Computed values

| crystal | case | functional | remark | harmonic frequency [cm⁻¹] | anharmonic wavenumber estimated from a Morse potential [cm⁻¹] | harmonic wavenumber ν̃ of the deuterated analogue (D instead of H) [cm⁻¹] |
|---|---|---|---|---|---|---|
| alpha-cristobalite SiO<sub>2</sub> (101) surface carrying 4.9 × 10¹⁴ single silanols/cm² | band of the O-H stretch of OH bonded to Hf and Si (one mode per cell) at the reacting site before the step O-HfCl2(OH)* + H2O → O-HfCl(OH)2* + HCl (earlier: HfCl4 binds at O-H and loses Cl as HCl, then H2O replaces the grafted group's Cl with OH, releasing HCl), cell area 1.6 nm² | r2SCAN+rVV10 | such values missed their lab check in r2SCAN+rVV10 | 3700 | 3511 | 2693 |